{"compound": "AgGaSe2O8", "space_group": "#12", "method": "r2SCAN shifted to the HSE06 gap", "onset of direct absorption at 1 per μm [eV]": 3.92, "calculated onset above band gap [eV]": 0.70, "onset of direct absorption at 10 per μm [eV]": 5.36, "direct absorption at 589 nm [per μm]": 0.00, "efficiency of an ideal solar cell 0.5 μm thick by direct absorption [%]": 0.4}
{"compound": "SnIn2Tl2Cl6", "space_group": "#12", "method": "r2SCAN+SOC", "r2SCAN gap with the coupling [eV]": 2.11}
{"compound": "Ir8Ni", "space_group": "#139", "method": "DFT-r2SCAN", "resistivity times mean free path along worst axis [×10⁻¹⁶ Ω m²]": 6.66}
{"compound": "C17H16O2S", "space_group": "#2", "method": "r2SCAN+rVV10", "hole mass (at 17° from a) [m_e]": 11}
{"compound": "Pu2Cl3F2", "space_group": "#12", "method": "DFT-r2SCAN", "net magnetic moment [μB/atom]": 1.57}
{"compound": "InZnBa", "space_group": "#194", "method": "DFT-r2SCAN", "colour CIELAB (L*)": 73, "colour CIELAB (a*)": 9, "colour CIELAB (b*)": 8, "colour CIELAB (C*)": 12}
{"compound": "Ta4Nb2Sn3C3", "space_group": "C2/c", "method": "DFT-r2SCAN", "plasma frequency [eV]": 4.96, "rms Fermi velocity [×10⁵ m/s]": 6.37, "resistivity times mean free path [×10⁻¹⁶ Ω m²]": 13.5, "lowest plasma frequency [eV]": 3.56, "highest plasma frequency [eV]": 5.54, "resistivity times mean free path along best axis [×10⁻¹⁶ Ω m²]": 11.1}
{"compound": "K3La3PuO8", "space_group": "R-3m", "method": "DFT-r2SCAN", "sizes of spin moments (with spin-orbit coupling, Pu) [μB]": 3.37, "net spin moment (with spin-orbit coupling) [μB per formula unit]": 3.83}
{"compound": "NiCr2Ti3P6O24", "space_group": "#1", "method": "r2SCAN+U", "elastic constant (C11) [GPa]": 197, "elastic constant (C12) [GPa]": 108, "elastic constant (C13) [GPa]": 87.8, "elastic constant (C22) [GPa]": 203, "elastic constant (C23) [GPa]": 91.7, "elastic constant (C33) [GPa]": 194}
{"compound": "Zr2PTe", "space_group": "#194", "method": "DFT-r2SCAN", "reflectance (450 nm) [%]": 36, "reflectance (550 nm) [%]": 40, "reflectance (633 nm) [%]": 41, "reflectance (650 nm) [%]": 43}
{"compound": "AlAu2Pd3", "space_group": "#65", "method": "DFT-r2SCAN", "bulk modulus [GPa]": 167}
{"compound": "PdPtCuGa", "space_group": "Pmmm", "method": "DFT-r2SCAN", "interband ε2 (0.5 eV)": 29, "interband ε2 (0.75 eV)": 61, "interband ε2 (1 eV)": 64, "interband ε2 (1.25 eV)": 38, "interband ε2 (1.5 eV)": 28, "interband ε2 (2 eV)": 21}